First-principles data

compound & space group & functional & formation energy [eV/atom] & experiment \\
\hline
Na$_{2}$MnF$_{8}$ & No. 62 & r²SCAN+rVV10 & -2.20 & - \\
SrCa$_{2}$Cu$_{2}$ & No. 36 & r2SCAN meta-GGA & -0.07 & - \\
Ta$_{2}$AlC & No. 194 & DFT-LDA & -0.58 & - \\
Sc$_{3}$Rh$_{2}$Hg$_{3}$ & No. 189 & r2SCAN meta-GGA & -0.67 & - \\
SrPtGa & No. 62 & r2SCAN meta-GGA & -0.87 & - \\
Ni$_{4}$TiGeO$_{8}$ & No. 216 & r²SCAN+U+rVV10 & -1.85 & - \\
CaMg2Sb2 & P-3m1 & r²SCANh & -0.93 & - \\
BaMgTe$_{2}$ & No. 62 & r²SCAN+rVV10 & -1.54 & - \\
Li2PdO3 & C2/m & r2SCAN meta-GGA & -1.44 & - \\
YInN$_{2}$ & No. 33 & HSE06 hybrid DFT & -0.76 & - \\
magnesium acetylide (MgC$_{2}$) & No. 136 & r2SCAN meta-GGA & 0.31 & formation enthalpy = 21 kcal/mol (298 K) \\
ZnIn$_{2}$GeO$_{6}$ & No. 146 & r2SCAN meta-GGA & -1.77 & - \\